Computed values

CuCd₅ (P4/mmm) by MACE-MPA-0 (machine-learned potential) => lowest optical phonon at the zone centre (negative if imaginary) 16.89 cm⁻¹